Calculations on As2S3 (space group Pnma, orthorhombic) (temperature: 600, bands: hse06, doping: 21) with r2SCAN's bands fitted to HSE06's (with spin-orbit coupling) yield a band gap Eg used in the calculation (HSE06 including spin–orbit interaction, overlap counted as negative) of 1.76 eV.

With r2SCAN's bands fitted to HSE06's (with spin-orbit coupling), we obtain for GePtTe (space group Pca2_1, orthorhombic) a band gap Eg used in the calculation (HSE06 including spin–orbit interaction, overlap counted as negative) of 0.32 eV.

Calculations on LiBaYCd3Sb4 (space group P21/m) (temperature: 600, bands: hse06, doping: 19) with r2SCAN's bands fitted to HSE06's (with spin-orbit coupling) yield a band gap Eg used in the calculation (HSE06 including spin–orbit interaction, overlap counted as negative) of 0.31 eV.

With r2SCAN's bands fitted to HSE06's (with spin-orbit coupling), we obtain for Ag2GeTe3 (space group Cc, monoclinic) a band gap Eg used in the calculation (HSE06 including spin–orbit interaction, overlap counted as negative) of 0.27 eV.

Calculations on O2Pd (space group Pnnm, orthorhombic) (temperature: 600, bands: hse06, doping: 21) with r2SCAN's bands fitted to HSE06's (with spin-orbit coupling) yield a band gap Eg used in the calculation (HSE06 including spin–orbit interaction, overlap counted as negative) of 1.41 eV.

Calculations on P4Se3 (space group Pnma) with r2SCAN's bands fitted to HSE06's (with spin-orbit coupling) yield a band gap Eg used in the calculation (HSE06 including spin–orbit interaction, overlap counted as negative) of 2.74 eV.

Calculations on Ga4Te9Tl2 (space group P4/m, tetragonal) (temperature: 600, bands: hse06, doping: 19) with r2SCAN's bands fitted to HSE06's (with spin-orbit coupling) yield a band gap Eg used in the calculation (HSE06 including spin–orbit interaction, overlap counted as negative) of 1.21 eV.

Calculations on Hf2NiS4 (space group C2/m, monoclinic) with r2SCAN's bands fitted to HSE06's (with spin-orbit coupling) yield a band gap Eg used in the calculation (HSE06 including spin–orbit interaction, overlap counted as negative) of -0.41 eV.

With r2SCAN's bands fitted to HSE06's (with spin-orbit coupling), we obtain for CdZnAs2 (space group Pca21) (temperature: 600, bands: hse06, doping: 19) a band gap Eg used in the calculation (HSE06 including spin–orbit interaction, overlap counted as negative) of 0.67 eV.

With r2SCAN's bands fitted to HSE06's (with spin-orbit coupling), we obtain for SrCdO2 (space group Pmmn) a band gap Eg used in the calculation (HSE06 including spin–orbit interaction, overlap counted as negative) of 2.90 eV.

With r2SCAN's bands fitted to HSE06's (with spin-orbit coupling), we obtain for Al2C3Y2 (space group R-3m, rhombohedral) (temperature: 600, bands: hse06, doping: 20) a band gap Eg used in the calculation (HSE06 including spin–orbit interaction, overlap counted as negative) of 0.24 eV.

With r2SCAN's bands fitted to HSE06's (with spin-orbit coupling), we obtain for Ca2FeH6Pd (space group Fm-3m, cubic) (temperature: 600, bands: hse06, doping: 21) a band gap Eg used in the calculation (HSE06 including spin–orbit interaction, overlap counted as negative) of 1.49 eV.

Calculations on AuInSiTe4 (space group I-4, tetragonal) (temperature: 900, bands: hse06, doping: 19) with r2SCAN's bands fitted to HSE06's (with spin-orbit coupling) yield a band gap Eg used in the calculation (HSE06 including spin–orbit interaction, overlap counted as negative) of 1.31 eV.

Calculations on BaSb2Sn (space group I-42d, tetragonal) (temperature: 300, bands: hse06, doping: 20) with r2SCAN's bands fitted to HSE06's (with spin-orbit coupling) yield a band gap Eg used in the calculation (HSE06 including spin–orbit interaction, overlap counted as negative) of -0.13 eV.

Calculations on ClIO (space group R-3, rhombohedral) with r2SCAN's bands fitted to HSE06's (with spin-orbit coupling) yield a band gap Eg used in the calculation (HSE06 including spin–orbit interaction, overlap counted as negative) of 2.79 eV.

Calculations on CuNaO (space group Cmme, orthorhombic) (temperature: 600, bands: hse06, doping: 21) with r2SCAN's bands fitted to HSE06's (with spin-orbit coupling) yield a band gap Eg used in the calculation (HSE06 including spin–orbit interaction, overlap counted as negative) of 2.42 eV.